{"compound": "diamond cubic Si", "space_group": "Fd-3m", "system": "In on Si's site next to interstitial H, charge 0", "method": "DFT-r2SCAN", "remark": "such values missed their lab check; one k-point can split like atoms by about 0.3 eV; the frozen core may make Si's shifts 10 to 20% too large", "initial-state Si 2p binding-energy shift from the perfect crystal (one atom 2.3 Å from the defect's centre) [eV]": 0.19, "initial-state Si 2p binding-energy shift from the perfect crystal (one atom 2.6 Å from the defect's centre) [eV]": -0.39, "initial-state Si 2p binding-energy shift from the perfect crystal (mean over 2 atoms 2.9 Å from the defect's centre) [eV]": -0.36, "initial-state Si 2p binding-energy shift from the perfect crystal (mean over 2 atoms 3.6 Å from the defect's centre) [eV]": 0.03, "initial-state Si 2p binding-energy shift from the perfect crystal (one atom 3.7 Å from the defect's centre, the lower in value of 2 sorts there) [eV]": -0.03, "initial-state Si 2p binding-energy shift from the perfect crystal (one atom 3.7 Å from the defect's centre, the higher in value of 2 sorts there) [eV]": 0.14}